First-principles data

Calculations on Cs₂WSe₄ (Pnma, #62) with AMSET (on HSE06's bands) yield a mobility of electrons in the photodiode of 4.0 cm²/(V s) and a mobility of holes in the photodiode of 3.3 cm²/(V s).